Task: estimate the GGA-PBEsol result for monoclinic hafnium palladium silicide (HfPd3Si4) (No. 6).
Answer: density 7.979 g/cm³, mean distance to the nearest neighbour 2.454 Å, lattice constant a 5.361 Å, lattice constant b 3.558 Å, lattice constant c 6.893 Å and β of the conventional cell 105.0 °

Task: estimate the GGA-PBEsol result for monoclinic GaB5N3P3 (No. 8).
Answer: density of states within about 0.4 eV of the Fermi level 0.142 states/eV per atom

Q: What does WC give for AuSb3O6 (P2/m) (remark: without LO-TO splitting)?
A: The highest zone-center phonon frequency is 573 cm⁻¹.

Task: estimate the GGA-PBEsol result for C14 Cr2Ti (No. 194) (under biaxial strain of -2% in the (0001) plane).
Answer: density of states within about 0.4 eV of the Fermi level 0.786 states/eV per atom, energy relative to the unstrained cell 11.15 meV/atom and mean in-plane stress, positive in tension -6.709 GPa